RuCuO$_4$ (Pnc2), neutral point defect Cu$_{Ru}$, 24-atom cell by HISS -> density of states within about 0.4 eV of the Fermi energy 0.282 states/eV per atom
Sr$_2$Pt$_3$Sn (R$\bar{3}$m) by r2SCAN+rVV10 -> density of states within about 0.4 eV of the Fermi energy 0.432 states/eV per atom
(0 1 0) BiIn$_3$Se$_6$ surface (P2$_1$/m), 6.2 Å film by HSE12 -> calculated band gap 1.54 eV
MnFe$_2$Ni$_3$ (C2/m) by DFT (PBEsol) (remark: doubtful) -> density of states within about 0.2 eV of the Fermi energy 1.292 states/eV per atom, spin polarization ratio near the Fermi energy -31.94 %, G$_{VRH}$ 95.54 GPa, Young's modulus (Voigt–Reuss–Hill average) 251.0 GPa, largest local magnetic moment (spin contribution) 2.273 μB, Poisson's ratio (Voigt–Reuss–Hill average) 0.313
Ti3W2Zn (P4/mmm) by r2SCAN+SOC (remark: doubtful: it includes the strain energy of another functional's geometry) -> E$_f$ -0.04 eV per atom
V2Mo2Al3 (R-3m), neutral Mo vacancy, 28-atom cell, from the pure elements by vdW-DF-C09 (remark: doubtful: it includes the strain energy of another functional's geometry) -> formation energy E$_f$ 2.11 eV
NbVW (Imma), neutral point defect Va$_{V}$, 36-atom cell by HSE06 hybrid DFT -> density of states within about 0.4 eV of the Fermi energy 0.446 states/eV per atom
VMnRuCo (F$\bar{4}$3m) by DFT (PBEsol) -> atomic volume 12.3 Å3/atom
HfZr$_3$S$_8$ (R$\bar{3}$m) by r2SCAN+D3(BJ) -> atomic volume 23.1 Å3/atom
TaMoSiC$_3$ (P3m1), point defect B$_{C}$ (next to 3 Mo and 1 Ta), 1 in 12 by r2SCAN meta-GGA (remark: doubtful: the average over energy may be far from the value at the Fermi level itself, and can even change the other way) -> density of states within about 0.4 eV of the Fermi energy 0.415 states/eV per atom
LaAu$_3$As$_2$ (P$\bar{1}$) by DFT (PBEsol) -> density of states within about 0.4 eV of the Fermi energy 0.211 states/eV per atom
Y$_8$ZnTe$_4$Se$_3$ (R$\bar{3}$m), neutral point defect Te$_{i}$, 32-atom cell by r2SCAN+SOC -> density of states within about 0.4 eV of the Fermi energy 0.448 states/eV per atom
CrWN$_2$ (Cm), point defect Mo$_{W}$, 1 in 8 by r2SCAN meta-GGA -> density of states within about 0.4 eV of the Fermi energy 0.361 states/eV per atom, net μ$_{spin}$ per cell 0.043 μB, largest local magnetic moment (spin contribution) 2.907 μB
In$_3$GaAl$_3$P$_7$ (Imm2), neutral point defect In$_{Al}$ (site 1 of 3), 28-atom cell, from the pure elements by MACE-MPA-0 (machine-learned potential) -> formation energy E$_f$ 0.82 eV
ScNi$_2$Ge$_3$ (I4/mmm) by DFT (PBEsol) -> E$_f$ -0.56 eV per atom
V2W3C2N3 (P3m1), Mo substituting for W (site 3 of 3), 1 in 12 by HSE06 hybrid DFT -> ΔE$_{sub}$ -0.24 eV
Ga$_2$SeS (Imm2) by r2SCAN+D3(BJ) (remark: doubtful) -> CBM effective mass 0.48 m_0
VPd$_3$Au$_{12}$ (P4/mmm), neutral vanadium-on-gold antisite (site 2 of 5), 32-atom cell by DFT (PBEsol) -> spin polarization ratio near the Fermi energy 32.49 %, net μ$_{spin}$ per cell 7.771 μB, largest local magnetic moment (spin contribution) 2.271 μB
Ru$_6$ZnSi$_5$ (C2/m), neutral point defect Va$_{Si}$ (site 2 of 3), 24-atom cell by r2SCAN+SOC -> density of states within about 0.4 eV of the Fermi energy 0.557 states/eV per atom
In$_4$GaTe$_3$Se$_2$ (R$\bar{3}$m) by PET-OMat-S (machine-learned potential) -> bulk elastic modulus 42 GPa
alpha-tin (Fd$\bar{3}$m), point defect Nb$_{Sn}$, 6.25% Nb by r2SCAN meta-GGA -> density of states within about 0.4 eV of the Fermi energy 0.367 states/eV per atom
Ru$_2$PtGa$_3$ (P4/mmm), neutral point defect Va$_{Ga}$ (next to 6 Ga, 4 Pt and 4 Ru), 24-atom cell by HISS -> density of states within about 0.4 eV of the Fermi energy 0.325 states/eV per atom
Ba$_2$Pt$_3$Ga (Pmm2), neutral point defect Va$_{Ba}$ (next to 4 Ga and 8 Pt), 24-atom cell, from the pure elements by DFT-LDA (remark: doubtful: it includes the strain energy of another functional's geometry) -> formation energy E$_f$ 4.59 eV
(0 1 0) Ta$_2$NbW$_3$ surface (Cmmm), 13.6 Å film by HSE12 -> work function 4.91 eV
WPd$_{12}$In$_3$ (P4/mmm), neutral point defect Va$_{Pd}$ (site 3 of 5), 32-atom cell by rVV10 -> density of states within about 0.4 eV of the Fermi energy 0.529 states/eV per atom
(11$\bar{2}$0) Cs$_2$SiH$_6$ surface (P$\bar{3}$m1), 11.5 Å film by HISS+SOC -> ionization potential 4.71 eV
Be8Se5O3 (Cm) by MS2 -> strong-absorption edge at α = 10 × 10⁴ cm⁻¹ 4.394 eV, power reflection coefficient at 589 nm 17.80 %, refractive index at 589 nm 2.460, optical extinction coefficient at a wavelength of 589 nm 0.000, refractive index at 193 nm 3.121, optical extinction coefficient at a wavelength of 193 nm 1.342
(11$\bar{2}$0) In$_5$N$_3$P$_2$ surface (R3m), 3.7 Å film by r2SCAN meta-GGA -> average nearest-neighbor distance 2.187 angstrom, film thickness t from the outermost nuclear positions 3.129 angstrom, shortest nearest-neighbor distance 2.045 angstrom
BaMg$_2$AgGe (I4mm), neutral point defect Ge$_{Ag}$, 25-atom cell by r2SCAN meta-GGA -> density of states within about 0.4 eV of the Fermi energy 0.358 states/eV per atom
Ti$_3$Nb$_{13}$ (Amm2) by HSE06 hybrid DFT (remark: doubtful: the cell's symmetry or starting geometry may have kept it from a lower structure) -> density of states within about 0.4 eV of the Fermi energy 1.156 states/eV per atom
ZrFeZn4 (F-43m), Cr substituting for Fe, 1 in 4 by HSE06 hybrid DFT (remark: doubtful: the moment doesn't fit the electron count, so bands are partly filled on this k-mesh) -> calculated energy of the lowest unoccupied state relative to the highest occupied state 0.000 eV, net μ$_{spin}$ per cell 5.5 μB, largest local magnetic moment (spin contribution) 3.333 μB
Ta$_5$Sn (Cmmm) by r2SCAN meta-GGA -> a-axis lattice constant 4.614 angstrom, length of lattice vector b 13.73 angstrom, c 3.494 angstrom, mass per unit volume 15.36 g cm⁻³, average nearest-neighbor distance 2.847 angstrom, shortest nearest-neighbor distance 2.829 angstrom